First-principles data

formula	space group	method	result	lab value
Al2 Ba3 Bi4	C2/c, #15	r2SCAN shifted to the HSE06 gap with spin–orbit coupling	refractive index n at 42° from [100] (λ = 589 nm) 3.51; RI at 589 nm (43° from the c axis) 3.76; refractive index nb at 589 nm 3.87	-
B14 Na1 Sc1	Imma, #74	r2SCAN shifted to the HSE06 gap	na(589 nm) 3.34; refractive index nb at 589 nm 3.88; real part of the refractive index for E ∥ c at 589 nm 3.16	-
H2 O5 Pa2	Cmmm, #65	r2SCAN shifted to the HSE06 gap	na(589 nm) 1.91; refractive index nb at 589 nm 2.05; real part of the refractive index for E ∥ c at 589 nm 2.09	-
Ag2MnSnS4	I-4	r2SCAN shifted to the HSE06 gap	real part of the refractive index at 589 nm with the electric field perpendicular to c 2.84; real part of the refractive index for E ∥ c at 589 nm 2.79	-
Cl1 O1 Pa1	R-3m, #166	r2SCAN+rVV10 shifted to the HSE06 gap	real part of the refractive index at 589 nm with the electric field perpendicular to c 2.54; real part of the refractive index for E ∥ c at 589 nm 3.18	-
KLiSnF6	P-31c	r2SCAN shifted to the HSE06 gap	real part of the refractive index at 589 nm with the electric field perpendicular to c 1.39; real part of the refractive index for E ∥ c at 589 nm 1.38	-
Ba2 Sn1 Te3	P-3m1, #164	r2SCAN+rVV10 shifted to the HSE06 gap	real part of the refractive index at 589 nm with the electric field perpendicular to c 3.52; real part of the refractive index for E ∥ c at 589 nm 3.30	-
SrP2O6	P21/c	r2SCAN shifted to the HSE06 gap	refractive index along a* (λ = 589 nm) 1.56; refractive index nb at 589 nm 1.58; real part of the refractive index for E ∥ c at 589 nm 1.60	SrP2O6 (amorphous): refractive index = 1.5614 (at 546 nm), refractive index = 1.5591 (at 546.06 nm, melt-quenched glass)